Computed values

## ordered Mg0.5Zn0.5O in P-1, No. 2
rigid-ion Morse (force field) results
total-energy difference E − E(ordered C2/m): 0.273 meV atom⁻¹